Calculated properties

Crystal & Symmetry & Functional & Remark & ΔE relative to Cmcm [meV/atom] \\
\hline
NbIr$_2$Co & Ama2 & LDA & doubtful: it includes the strain energy of another functional's geometry & 24.70 \\